- BeMgSe<sub>2</sub> (I-42d): GGA-PBEsol (remark: without LO-TO splitting) top zone-centre optical mode 507 1/cm
- BeSnGe2P4 (I-4): HSE (remark: without LO-TO splitting) top zone-centre optical mode 548 1/cm